* Hf2TiSe4Te2 [Cm]: rev-vdW-DF2 computed band gap 0.0 eV
* PtIrBa2O6 [Fm-3m]: CHGNet 0.3.0 (machine-learned potential) volume 15 Å³ per atom
* Cd5MgS3Te3 [P3m1], same cell size and shape as MgHg5S3Te3: HSE06 computed smallest direct gap 0.949 eV
* Ag2TeCl6 [R-3], (11-20)-plane biaxial strain: -0.5%: r2SCAN+D3(BJ) (remark: doubtful) longest distance from Cl to its first shell of neighbours 2.931 Å
* Ni4PdPtFe2 [P4/mmm]: mBEEF (remark: doubtful: it includes the strain energy of another functional's geometry) formation energy -0.2 eV per atom
* Al2Cu2PtRu [Fmm2]: TM computed band gap 0.0 eV
* C8H18N2O4 [C2/m], pressure: 2 GPa: HSE06+D3(BJ) computed smallest direct gap 6.826 eV
* tetragonal scheelite VBiO4 [I41/a], (001)-plane biaxial strain: +1.6%: r2SCAN electron effective mass 1.17 electron masses
* TaCu [Pm-3m]: PBEsol (remark: without LO-TO splitting) highest zone-center phonon 152 cm⁻¹
* W2MoS4Se2 [P-3m1]: HSE06 (remark: doubtful: it includes the strain energy of another functional's geometry) formation energy -0.5 eV per atom
* LiSeAsS [Cm], -0.5% biaxial strain in the (100) plane: MN12-SX computed band gap 1.0 eV
* ZrTe2 [P63/mmc]: rev-vdW-DF2 (remark: doubtful: the average over energy may be far from the value at the Fermi level itself, and can even change the other way) density of states within about 0.2 eV of the Fermi level 0.375 states/eV per atom
* MgTiF6 [P-31c], +1.5% uniaxial strain along [0001]: HSE06 computed band gap 7.0 eV
* ZrLiCsF6 [P312], (0001)-plane biaxial strain: -3%: PBEsol volume 18 Å³ per atom
* Rb3K3H4Cl2 [C2]: BLYP+D3 (remark: doubtful) hole mass (harmonic mean over directions) 2.683 m_e
* AgTeS2 [Pmn21]: SCAN+rVV10 (remark: doubtful: it includes the strain energy of another functional's geometry) formation energy 0.0 eV per atom
* Cu11Ir [P-62m], (11-20)-plane biaxial strain: +3%: r2SCAN strain normal to the (11-20) plane -2.965 %
* Al4Co3 [I4/mmm], (001)-plane biaxial strain: +1.5%: PBEsol lattice constant a 3.036 Å, lattice constant c 18.97 Å, density 5.407 g/cm³, mean distance to the nearest neighbour 2.441 Å, shortest distance from Co to its first shell of neighbours 2.390 Å, longest distance from Co to its first shell of neighbours 3.036 Å
* CdPb4Te5 [C2/m], pressure: 3 GPa: PET-OMat-S (machine-learned potential) volume 32 Å³ per atom
* Cu6PbWS8 [F-43m], on the lattice of Cu6PbWSe8: CAM-B3LYP computed band gap 2.7 eV
* C6H6BIO2 [P-1], pressure: 0.5 GPa: rev-vdW-DF2 computed band gap 3.3 eV
* Cd3Mg2S2Te3 [R3m]: PBEsol hole mass (harmonic mean over directions) 0.281 m_e
* FeBaSeO6 [P312], same cell size and shape as BaFeTeO6: rSCAN magnetic moment 0.2 μB per atom
* Mo4Ru2Nb3 [P-3m1]: PBEsol bulk modulus 254 GPa
* SnSSe [P63mc], (0001)-plane biaxial strain: +1%: PET-OMat-S+D3(BJ) (machine-learned potential) (remark: without LO-TO splitting) highest zone-center phonon 316 cm⁻¹
* ZnCuPdSr [R3m]: WC computed band gap 0.0 eV
* Ag5Cu [Cmmm], (001)-plane biaxial strain: -1.5%: r2SCAN energy relative to the unstrained cell 2.601 meV/atom, mean in-plane stress, positive in tension -1.583 GPa
* VNa3Te4 [R3m], pressure: 3 GPa: PBEsol volume 26 Å³ per atom
* CrCs2Br6 [Fm-3m], +3% strain along [110], no Poisson relaxation: HSE06 largest spin moment on one atom 3.051 μB
* Al2Zn2MgCa [P-3m1]: HSEsol density of states within about 0.2 eV of the Fermi level 0.286 states/eV per atom
* Ag2AsF8 [C2/m]: SevenNet-0 (machine-learned potential) (remark: doubtful: it includes the strain energy of another functional's geometry) formation energy -1.6 eV per atom
* Sr3SiS [Pm-3m]: CAM-B3LYP computed band gap 2.6 eV